First-principles data

Q: What does DFT (r2SCAN) give for iron on the nickel site (Fe(Ni)) (next to 1 Ge, 6 Ni and 6 Si) in ordered NiGe0.25Si0.75 in R3 (12.5% Fe-doped)?
A: The unit-cell edge length a is 6.344 angstrom, the cell parameter along the c axis is 7.834 angstrom, the mean distance between the dopant and its 13 nearest neighbours is 2.576 angstrom and the volume change per atom is -1.396 %.

Task: estimate the DFT-PBEsol result for a ZrHfC(100) slab in Pmn21 (8.3 Å thick film).
Answer: theoretical band gap 0.00 eV